r2SCAN+rVV10 run on C14H14CuN4O8 [P-1] finished: shear modulus G = 9.2 GPa, Young's modulus (Y) = 24.5 GPa, Poisson's ratio σ = 0.32, calculated density = 1.99 g/cm^3, K = 19.7 GPa, universal anisotropy = 3.7
DFT (r2SCAN) run on YNi2Sn [P63/mmc] finished: shear modulus G = 54.2 GPa, Young's modulus (Y) = 139 GPa, Poisson's ratio σ = 0.28, calculated density = 7.67 g/cm^3, K = 104 GPa, universal anisotropy = 0.17
r2SCAN+rVV10 run on CaSe2 [Pa-3, cubic] finished: shear modulus G = 14.8 GPa, Young's modulus (Y) = 39.8 GPa, Poisson's ratio σ = 0.35, calculated density = 3.93 g/cm^3, K = 43.4 GPa, universal anisotropy = 0.25
DFT (r2SCAN) run on La5Ag4Al [P4/mmm, tetragonal] finished: shear modulus G = 20.2 GPa, Young's modulus (Y) = 53.8 GPa, Poisson's ratio σ = 0.33, calculated density = 6.89 g/cm^3, K = 53.7 GPa, universal anisotropy = 0.62
DFT (r2SCAN) run on Ba2LaIrO6 [P4_2/m, tetragonal] finished: shear modulus G = 39.6 GPa, Young's modulus (Y) = 108 GPa, Poisson's ratio σ = 0.36, calculated density = 7.40 g/cm^3, K = 131 GPa, universal anisotropy = 3.6
DFT (r2SCAN) run on YNbGe [I4/mmm] finished: shear modulus G = 49.2 GPa, Young's modulus (Y) = 128 GPa, Poisson's ratio σ = 0.30, calculated density = 6.67 g/cm^3, K = 105 GPa, universal anisotropy = 4.7
DFT (r2SCAN) run on Mn3CoSi [P2_13, cubic] finished: shear modulus G = 87.3 GPa, Young's modulus (Y) = 214 GPa, Poisson's ratio σ = 0.23, calculated density = 6.76 g/cm^3, K = 131 GPa, universal anisotropy = 0.01
DFT (r2SCAN) run on CaZnSiO4 [Cmcm, orthorhombic] finished: shear modulus G = 49.5 GPa, Young's modulus (Y) = 132 GPa, Poisson's ratio σ = 0.33, calculated density = 3.90 g/cm^3, K = 128 GPa, universal anisotropy = 2.0
DFT (r2SCAN) run on Ti2Co3Si2 [R3m] finished: shear modulus G = 99.9 GPa, Young's modulus (Y) = 257 GPa, Poisson's ratio σ = 0.29, calculated density = 6.22 g/cm^3, K = 199 GPa, universal anisotropy = 0.20
DFT (r2SCAN) run on VRhSi [Pnma, orthorhombic] finished: shear modulus G = 93.4 GPa, Young's modulus (Y) = 241 GPa, Poisson's ratio σ = 0.29, calculated density = 7.32 g/cm^3, K = 187 GPa, universal anisotropy = 0.50
DFT (r2SCAN) run on Ba5Mg4Zn4 [I4/m, tetragonal] finished: shear modulus G = 12.7 GPa, Young's modulus (Y) = 32.3 GPa, Poisson's ratio σ = 0.27, calculated density = 4.11 g/cm^3, K = 23.2 GPa, universal anisotropy = 0.30
r2SCAN+U run on Sr2CoRuO6 [C2/m, monoclinic] finished: shear modulus G = 76.0 GPa, Young's modulus (Y) = 197 GPa, Poisson's ratio σ = 0.30, calculated density = 5.98 g/cm^3, K = 162 GPa, universal anisotropy = 0.29
DFT (r2SCAN) run on CaPdPt3B [P6/mmm, hexagonal] finished: shear modulus G = 61.5 GPa, Young's modulus (Y) = 164 GPa, Poisson's ratio σ = 0.34, calculated density = 12.7 g/cm^3, K = 167 GPa, universal anisotropy = 0.40
r2SCAN+rVV10 run on Ba2ZnS3 [Pnma, orthorhombic] finished: shear modulus G = 28.4 GPa, Young's modulus (Y) = 71.7 GPa, Poisson's ratio σ = 0.26, calculated density = 4.57 g/cm^3, K = 49.7 GPa, universal anisotropy = 0.10 [measured: density = 4.52 g/cm³ (orthorhombic, calculated from lattice parameters)]
DFT (r2SCAN) run on TmPtGa [Pnma, orthorhombic] finished: shear modulus G = 36.4 GPa, Young's modulus (Y) = 100 GPa, Poisson's ratio σ = 0.37, calculated density = 12.8 g/cm^3, K = 128 GPa, universal anisotropy = 1.1
DFT (r2SCAN) run on IrSn4 [P3121] finished: shear modulus G = 49.0 GPa, Young's modulus (Y) = 124 GPa, Poisson's ratio σ = 0.27, calculated density = 9.49 g/cm^3, K = 90.2 GPa, universal anisotropy = 0.32
DFT (r2SCAN) run on ScZr2Pd2 [P4/mbm, tetragonal] finished: shear modulus G = 34.8 GPa, Young's modulus (Y) = 95.6 GPa, Poisson's ratio σ = 0.37, calculated density = 7.38 g/cm^3, K = 126 GPa, universal anisotropy = 0.67
DFT (r2SCAN) run on YRh5As2 [Immm, orthorhombic] finished: shear modulus G = 74.5 GPa, Young's modulus (Y) = 197 GPa, Poisson's ratio σ = 0.32, calculated density = 9.67 g/cm^3, K = 183 GPa, universal anisotropy = 0.59
DFT (r2SCAN) run on ScHfRhPt [F-43m, cubic] finished: shear modulus G = 40.5 GPa, Young's modulus (Y) = 113 GPa, Poisson's ratio σ = 0.39, calculated density = 12.4 g/cm^3, K = 170 GPa, universal anisotropy = 0.75
DFT (r2SCAN) run on AgZnCo4Se8 [F-43m, cubic] finished: shear modulus G = 29.6 GPa, Young's modulus (Y) = 80.3 GPa, Poisson's ratio σ = 0.36, calculated density = 6.57 g/cm^3, K = 93.4 GPa, universal anisotropy = 0.00
DFT (r2SCAN) run on ScRuGa5 [P4/mmm, tetragonal] finished: shear modulus G = 50.3 GPa, Young's modulus (Y) = 130 GPa, Poisson's ratio σ = 0.29, calculated density = 6.96 g/cm^3, K = 104 GPa, universal anisotropy = 0.72
DFT (r2SCAN) run on La5Pb3 [P6_3/mcm, hexagonal] finished: shear modulus G = 24.8 GPa, Young's modulus (Y) = 63.2 GPa, Poisson's ratio σ = 0.27, calculated density = 7.68 g/cm^3, K = 45.7 GPa, universal anisotropy = 0.08
DFT (r2SCAN) run on ZrRuIrSn [I-4m2] finished: shear modulus G = 96.7 GPa, Young's modulus (Y) = 252 GPa, Poisson's ratio σ = 0.30, calculated density = 12.3 g/cm^3, K = 211 GPa, universal anisotropy = 0.28
DFT (r2SCAN) run on Hf4GaAsN2 [P-6m2, hexagonal] finished: shear modulus G = 109 GPa, Young's modulus (Y) = 270 GPa, Poisson's ratio σ = 0.24, calculated density = 12 g/cm^3, K = 175 GPa, universal anisotropy = 0.21
r2SCAN+rVV10 run on La5IrSe4 [I4/mmm, tetragonal] finished: shear modulus G = 36.0 GPa, Young's modulus (Y) = 92.8 GPa, Poisson's ratio σ = 0.29, calculated density = 7.15 g/cm^3, K = 72.8 GPa, universal anisotropy = 1.5
DFT (r2SCAN) run on Hf(Se2O5)(SeO4) [Cc] finished: shear modulus G = 21.5 GPa, Young's modulus (Y) = 56.4 GPa, Poisson's ratio σ = 0.31, calculated density = 4.49 g/cm^3, K = 46.7 GPa, universal anisotropy = 0.85
DFT (r2SCAN) run on Ca(SCN)2 [C2/c] finished: shear modulus G = 18.9 GPa, Young's modulus (Y) = 47.5 GPa, Poisson's ratio σ = 0.26, calculated density = 2.14 g/cm^3, K = 30.0 GPa, universal anisotropy = 1.4
DFT (r2SCAN) run on VMo3 [Fm-3m, cubic] finished: shear modulus G = 109 GPa, Young's modulus (Y) = 287 GPa, Poisson's ratio σ = 0.31, calculated density = 9.38 g/cm^3, K = 258 GPa, universal anisotropy = 0.43
DFT (r2SCAN) run on SrCaZn2Sn2 [P-3m1] finished: shear modulus G = 34.9 GPa, Young's modulus (Y) = 83.1 GPa, Poisson's ratio σ = 0.19, calculated density = 5.17 g/cm^3, K = 40.4 GPa, universal anisotropy = 0.78
r2SCAN+rVV10 run on C2H9GaN2 [Cc, monoclinic] finished: shear modulus G = 5.3 GPa, Young's modulus (Y) = 13.4 GPa, Poisson's ratio σ = 0.25, calculated density = 1.74 g/cm^3, K = 8.8 GPa, universal anisotropy = 1.3
DFT (r2SCAN) run on Y2RhIrGa4 [Amm2, orthorhombic] finished: shear modulus G = 34.1 GPa, Young's modulus (Y) = 92.3 GPa, Poisson's ratio σ = 0.36, calculated density = 8.59 g/cm^3, K = 100 GPa, universal anisotropy = 3.6
r2SCAN+rVV10 run on HgZnSe2 [Cm, monoclinic] finished: shear modulus G = 19.7 GPa, Young's modulus (Y) = 53.1 GPa, Poisson's ratio σ = 0.35, calculated density = 6.92 g/cm^3, K = 59.8 GPa, universal anisotropy = 1.0